crystal  space group  case  theory  remark  result  observed
Dy3Y2Se7  C2/m  -  DFT-r2SCAN  -  volume 26 Å³/atom  -
BiGeTe3  P-31m  -  DFT-r2SCAN  -  electronic permittivity by r2SCAN 12.78  -
FeCo  Fd-3m  (110) surface plane  DFT-r2SCAN  -  surface energy 2.5 J/m2  -
Na3AsS3  P213  -  r2SCAN+rVV10  -  shear modulus 15 GPa; Young's modulus 39 GPa  -
CoTaTe2  P21/c  -  optB88-vdW  -  density 8.90 g/cm³; energy above competing phases 85 meV/atom; states at Fermi level 0.47 per eV per atom  -
Pb3(BO3)2  C2/m  -  DFT-HSE06  -  calculated least direct gap 3.95 eV  -
TaTeS  P-3m1  -  r2SCAN+D4  -  bulk modulus 37 GPa  -
pyrite platinum pernitride  -  Pt-site Cu  r2SCAN, against HSE06's band edges  -  defect's donor level, below the conduction-band bottom 1.75 eV; defect's acceptor level, above the valence-band top 0.84 eV; defect's deepest level, from the nearer band edge 0.84 eV  -
Pr2InGe2  P4/mbm  (301) surface plane  DFT-r2SCAN  -  surface energy 0.9 J/m2  -
CuGa3As2Se2  P-4m2  -  DFT-HSE06  -  complexity factor of the holes in HSE06 0.8; hole mass in HSE06, in the lightest direction 0.51 mₑ; hole mass in HSE06, in the heaviest direction 0.70 mₑ; least vertical distance from the holes' band to the next, near its edge, in HSE06 0.06 eV; assured complexity factor of the holes in HSE06 0.8; assured density-of-states mass of the holes in HSE06 0.50 mₑ  -
ZnTa2O6 (zinc tantalate)  Imm2  -  DFT-HSE06  -  least vertical distance from the electrons' band to the next, near its edge, in HSE06, up to 5 eV 0.27 eV  -
Sn3WO6  R-3  -  DFT-r2SCAN  -  volume 15 Å³/atom  -
Hf5NiSn3  P63/mcm  (0001) surface plane, non-spin-polarized  DFT-r2SCAN  -  surface energy 1.6 J/m2  -
TbPd5Ga2  I4/mmm  (114) surface plane  DFT-r2SCAN  -  adsorption energy of C by r2SCAN 2.771 eV; adsorption energy of CH3 by r2SCAN 0.46 eV; adsorption energy of C less that of CH3 by r2SCAN 2.31 eV  -
TlAlSiO4  P21/c  (010) surface plane  HSE06, as a correction to r2SCAN  -  electron affinity by HSE06 2.91 eV; ionisation energy by HSE06 7.73 eV  -
RbTmBr4  C2/c  (100) surface plane  r2SCAN+rVV10  -  surface energy 0.1 J/m2  -
Ti4CuO2  P-3m1  (10-10) surface plane  DFT-r2SCAN  -  work function 3.5 eV  -
CaBeSi2N4  I-4  (112) surface  DFT-r2SCAN  may be polar  surface energy 1.3 J/m2  -
CaNi6Ge4  P-6m2  (0001) surface plane, non-spin-polarized  DFT-r2SCAN  -  surface energy 1.5 J/m2  -
Mn3WO6  R-3  -  DFT-r2SCAN  -  net magnetic moment 0.0 μB/atom  -
face-centered cubic terbium  -  (100) surface plane  DFT-r2SCAN  -  surface energy 1.0 J/m2  -
La2InTe  R-3m  -  r2SCAN+rVV10  -  volume 34 Å³/atom  -
Mn6Co5Ga  P3m1  -  DFT-r2SCAN  -  volume 12 Å³/atom  -
beta-tantalum  P42/mnm  (301) surface plane  DFT-PBEsol  -  surface energy 2.9 J/m2  Ta (phase not stated): mean surface energy 2.5 J/m² (at melting point)
Rb2Ti4O9 (rubidium tetratitanate)  C2/m  neutral O vacancy defect, μ_O at the O-rich limit  r2SCAN+U  -  formation energy 5.6 eV  -
Ba3InO  Pm-3m  (210) surface  DFT-r2SCAN  -  work function 2.3 eV  -
Y6MoO12  R-3  -  DFT-HSE06  -  calculated least direct gap 3.72 eV; calculated band gap with spin-orbit coupling 3.63 eV  -
NbPd6Au5  Cmmm  (132) surface plane  RPBE  -  surface energy 1.0 J/m2  -
Ba2Cu2ThTe5  C2/m  -  DFT-HSE06  -  calculated band gap 0.8 eV  -
AuGaTe  P21/c  -  DFT-r2SCAN  -  density 8.44 g/cm³; energy above competing phases 17 meV/atom; cohesive energy 3.11 eV/atom  -
HoAgTeS  P3m1  (11-20) surface plane  HSE06, with the vacuum from r2SCAN+rVV10  4f levels left out  ionisation energy by HSE06 at the most stable face 4.94 eV; electron affinity by HSE06 2.87 eV  -
Zr3AlC  Pm-3m  -  r2SCAN+rVV10  -  volume 18 Å³/atom  -